Formula, Case, Theory, Remark, Result
InGaZnO₄ with an amorphous structure, "O atom (bonded to 1 In and 2 Ga at 1.83 to 2.24 Å), pristine, quenched model 1", DFT (r2SCAN), such values missed their lab check; a learned potential made the glass, ¹⁷O NMR quadrupolar coupling parameter C_Q 5.63 MHz; electric field gradient asymmetry parameter 0.26
amorphous In-Ga-Zn-O (In:Ga:Zn = 5:1:3), "O atom (bonded to 3 In and 1 Zn; 3.56 Å from the defect) at an O vacancy holding one H (charge +1; as H on metal; the missing O was bonded to 2 In and 1 Zn; nearest metals In at 2.1 Å, In at 2.1 Å, Zn at 2.2 Å, In at 3.2 Å and Zn at 3.2 Å)", DFT (r2SCAN), such values missed their lab check; a learned potential made the glass, ¹⁷O NMR quadrupolar coupling parameter C_Q -1.16 MHz; electric field gradient asymmetry parameter 0.47
amorphous In-Ga-Zn-O (In:Ga:Zn = 1:1:4), "O atom (bonded to 1 In and 3 Zn; 2.84 Å from the defect) at an O vacancy (charge +2; the missing O was bonded to 2 In and 2 Zn; nearest metals Zn at 2.4 Å, In at 2.4 Å, In at 2.4 Å, Zn at 2.9 Å and Zn at 3.4 Å)", HSE06 on r2SCAN geometries, "such values missed their lab check; a learned potential made the glass; the sign means little, as η is near 1", ¹⁷O NMR quadrupolar coupling parameter C_Q 3.38 MHz